r²SCAN run on TaK3O8 (I-42m), +1.5% biaxial strain in the (001) plane, other dimensions held finished: lowest optical-branch frequency at the BZ center (negative for an imaginary mode) = 39.87 cm^-1, mean clamped-ion dielectric constant = 2.562, static refractive index n(0) averaged over directions = 1.601, refractive index difference ne − no = 0.017
PBEsol run on Ni2PdCoFe4 (Amm2), +1.5% biaxial strain in the (001) plane finished: DOS near EF (about ±0.2 eV) = 0.960 states/eV per atom, spin polarisation near the Fermi level = -65.91 %, maximum spin magnetic moment on a single atom = 2.672 Bohr magnetons, strain energy per atom = 5.242 meV per atom, average in-plane stress (σxx + σyy)/2 (tensile > 0) = 4.804 GPa
PET-OMat-S (machine-learned potential) run on Ag3Fe (Pm-3m) (remark: not the ground state; without LO-TO splitting) finished: highest optical phonon frequency at Γ = 175 cm^-1
LDA run on Zn2CdMg2O5 (R3m), +0.75% biaxial strain in the (10-10) plane finished: electron effective mass = 0.17 m0
LDA+U run on Ba2SbVO6 (P4/mmm), no spin (remark: doubtful: it includes the strain energy of another functional's geometry) finished: energy relative to the ferromagnetically initialized configuration = 894.2 meV per V atom
EAM (force field) run on Pt2CoFe (Cmmm) finished: lowest optical-branch frequency at the BZ center (negative for an imaginary mode) = 48.81 cm^-1
PBE run on TiZr2N3 (C2/m) finished: unit cell dimension a = 16.46 Å, unit-cell edge length b = 3.180 Å, c-axis lattice parameter = 5.510 Å, volumetric mass density = 6.655 g/cc, avg. NN distance rNN = 2.229 Å
PET-OMat-S (machine-learned potential) run on Pt3PdFe3 (R3) finished: V/N = 14.3 A^3/atom